First-principles data

compound & symmetry & method & unscreened plasma energy of free electrons [eV] & least unscreened plasma energy over polarisations [eV] & lowest plasmon [eV] & plasmonic quality −ε1/ε2 at 633 nm & sunlight absorbed by an opaque piece [%] & daylight through a 10 nm film [%] \\
\hline
Pd12Bi3Te & P4/mmm & r2SCAN & 3.03 & 2.47 & 13.47 & 0.18 & 39 & 16 \\